First-principles data

transition-state theory on rev-vdW-DF2//r2SCAN+rVV10 gives the reaction AsH2* + H* → AsH* + H2(g) (elimination from an adsorbed fragment; the group's H leaves with the other site's H) at two bonded surface atoms (Si-AsH2 and Si-H) on otherwise H-terminated Si(110) (A_cell = 1.25 nm²) (remark: not checked against measurements; a spin crossing wasn't calculated; its electronic state is in doubt) a barrier-crossing rate constant at 400 °C expressed as log10(k/s⁻¹) of 0.1, a barrier-crossing rate constant at 600 °C expressed as log10(k/s⁻¹) of 3.4, a barrier-crossing rate constant at 800 °C expressed as log10(k/s⁻¹) of 5.4 and a barrier-crossing rate constant at 1000 °C expressed as log10(k/s⁻¹) of 6.8.
transition-state theory on ωB97M-V//r2SCAN+rVV10 gives the reaction O-SiH2I* + H2O → O-SiH2(OH)* + HI (co-reactant's ligand exchange; following O-H* + SiH2I2 → O-SiH2I* + HI; the grafted Si is bonded to one O of the surface) on amorphous SiO2 with 4.1 OH per nm² (1.45 nm² cell) (remark: r2SCAN+rVV10 missed its lab check on barriers; one patch of a glass that a learned potential made) a log10(k/s⁻¹) from the adsorbed state at 300 °C of 5.0 and a log10(k/s⁻¹) from the adsorbed state at 400 °C of 5.9.
transition-state theory on rev-vdW-DF2//r2SCAN+rVV10 predicts that the etch step (*Si)SiCl3 → *SiCl + SiCl2(g) (SiCl2 leaving; once the site has reacted with 2 HCl) on Si0.5Ge0.5(100)-(2×1) with one Cl per dimer atom (1.22 nm² slab cell) (remark: r2SCAN+rVV10 missed its lab check on barriers; includes the strain of a crowded layer; one random arrangement of the alloy) has a decimal logarithm of the rate constant for surmounting the barrier (s⁻¹) at T = 25 °C of -9.6, a decimal logarithm of the rate constant for surmounting the barrier (s⁻¹) at T = 250 °C of 0.1 and a decimal logarithm of the rate constant for surmounting the barrier (s⁻¹) at T = 600 °C of 5.3.
transition-state theory on HSE06-D3(BJ)//r2SCAN+rVV10 predicts that the reaction N-H* + Si2H6 → N-SiH3* + SiH4 (first ligand exchange) on β-Si3N4(0001) with 6.0 surface NH2 and 6.0 surface NH species per square nanometre (in-plane supercell area 1.50 nm²) (remark: r2SCAN+rVV10 missed its lab check on barriers) has a log10(k/s⁻¹) from the adsorbed state at 300 °C of 2.3 and a log10(k/s⁻¹) from the adsorbed state at 400 °C of 3.8.
transition-state theory on HSE06-D3(BJ)//r2SCAN+rVV10 gives the reaction SiH2(g) + H* → SiH3* (insertion in a surface bond) at a surface C atom on 4H-SiC(000-1):H (in-plane supercell area 0.98 nm²) (remark: not checked against measurements) a log10(k/s⁻¹) from the adsorbed state at 1100 °C of 10.1, a log10(k/s⁻¹) from the adsorbed state at 1350 °C of 10.3 and a log10(k/s⁻¹) from the adsorbed state at 1600 °C of 10.6.